Within LAK + Landauer transport, RuAl (CsCl structure) Σ3 (111)[1-10] STGB containing S substituted for Ru (solute concentration per unit boundary area: 6.49 nm⁻²) (remark: the same calculation in r2SCAN missed its lab check on pure metals' clean boundaries; the solute changed the boundary's structure; the functionals differ widely on the added resistance; may not be converged) is found to have a solute-induced increase in specific grain boundary resistance of 0.010 fΩ m², an AR of 1.54 fΩ m², an average probability of electron reflection of 68.1 % and a Landauer–Büttiker conductance per unit area of 0.4421 ×10¹⁵ S/m².
C at the 70° (10 -6 -4 1)/(8 -6 -2 -9) asymmetric GB in hcp Ru (energetically lowest configuration sampled, 1.99 solute atoms per square nanometre) was studied in r2SCAN + Landauer transport (remark: this method missed its lab check on pure metals' clean boundaries; the solute changed the boundary's structure; a lower structure may exist), where its solute-induced increase in specific grain boundary resistance equals -0.026 fΩ m², its AR equals 0.733 fΩ m², its mean electron reflection probability for incidence from the (10 -6 -4 1) grain equals 50.7 %, its mean electron reflection probability for incidence from the (8 -6 -2 -9) grain equals 56.6 % and its Landauer–Büttiker conductance per unit area equals 0.7314 ×10¹⁵ S/m².
O at the asymmetric 60° grain boundary (-9 3 4)/(-5 -1 20) in C11b MoSi2 (energetically lowest configuration sampled, 3.32 solute atoms per square nanometre) was studied in LAK + Landauer transport (remark: the same calculation in r2SCAN missed its lab check on pure metals' clean boundaries; the solute changed the boundary's structure; a lower structure may exist; sensitive to the cell, as the crystal has few channels; may not be converged), where its solute-induced increase in specific grain boundary resistance equals 9.9 fΩ m², its AR equals 36.1 fΩ m², its mean electron reflection probability for incidence from the (-9 3 4) grain equals 78.9 %, its mean electron reflection probability for incidence from the (-5 -1 20) grain equals 81.6 % and its Landauer–Büttiker conductance per unit area equals 0.02224 ×10¹⁵ S/m².
P substituting for Al at the Σ9 (221)[1-10] symmetric tilt grain boundary in CsCl-type NiAl (4.06 solute atoms per nm²) was studied in LAK + Landauer transport (remark: the same calculation in r2SCAN missed its lab check on pure metals' clean boundaries; a lower structure may exist; the solute changed the boundary's structure; may not be converged), where its solute-induced increase in specific grain boundary resistance equals 0.040 fΩ m², its AR equals 1.22 fΩ m², its average probability of electron reflection equals 56.4 % and its Landauer–Büttiker conductance per unit area equals 0.4615 ×10¹⁵ S/m².
Within LAK + Landauer transport, interstitial carbon impurity in an asymmetric Σ75 coincidence boundary of fcc rhodium, (3 -4 0)/(2 -11 10), 52.2° (site ranked 45 of 141 by stability with a machine-learned interatomic potential (1 = most stable), 0.92 solute atoms/nm²) (remark: the same calculation in r2SCAN missed its lab check on pure metals' clean boundaries) is found to have a solute-induced increase in specific grain boundary resistance of 0.019 fΩ m², an AR of 0.422 fΩ m², a mean electron reflection probability for incidence from the (3 -4 0) grain of 49.9 %, a mean electron reflection probability for incidence from the (2 -11 10) grain of 49.5 % and a Landauer–Büttiker conductance per unit area of 1.178 ×10¹⁵ S/m².
θ-CuAl2 symmetric tilt grain boundary (101)[010] with substitutional Ag on Al sites (solute concentration per unit boundary area: 1.08 nm⁻²) was studied in LAK + Landauer transport (remark: the same calculation in r2SCAN missed its lab check on pure metals' clean boundaries; a lower structure of the clean boundary exists; may not be converged), where its solute-induced increase in specific grain boundary resistance equals -0.017 fΩ m², its AR equals 0.660 fΩ m², its average probability of electron reflection equals 38.7 % and its Landauer–Büttiker conductance per unit area equals 0.5863 ×10¹⁵ S/m².
asymmetric coincidence-site-lattice boundary Σ23 (5 -14 3)/(-5 -13 6) in bcc Mo, misoriented by 40.5°, with interstitial C (site ranked 2 of 82 by stability with a machine-learned interatomic potential (1 = most stable), 0.66 solute atoms/nm²) was studied in r2SCAN + Landauer transport (remark: this method missed its lab check on pure metals' clean boundaries), where its solute-induced increase in specific grain boundary resistance equals 0.074 fΩ m², its AR equals 1.00 fΩ m², its mean electron reflection probability for incidence from the (5 -14 3) grain equals 55.3 %, its mean electron reflection probability for incidence from the (-5 -13 6) grain equals 54.6 % and its Landauer–Büttiker conductance per unit area equals 0.5487 ×10¹⁵ S/m².
Within r2SCAN + Landauer transport, Mo substituting for Sc at the Σ5 (210)[001] symmetric tilt grain boundary in L12 Al3Sc (solute concentration per unit boundary area: 2.68 nm⁻²) (remark: this method missed its lab check on pure metals' clean boundaries; may not be converged) is found to have a solute-induced increase in specific grain boundary resistance of 0.68 fΩ m², an AR of 2.22 fΩ m², an average probability of electron reflection of 56.1 % and a Landauer–Büttiker conductance per unit area of 0.2527 ×10¹⁵ S/m².